Simulation summary

Crystal, Space group, Case, Functional, Lowest zone-center optical phonon frequency (negative if imaginary) [cm-1]
MgGeP2, I-42d, at 1.5 GPa, PBEsol+D3(BJ), 87.18